K3Bi2PuTe6 in C2/m by r²SCAN+rVV10 -> net magnetic moment 0.0 μB per atom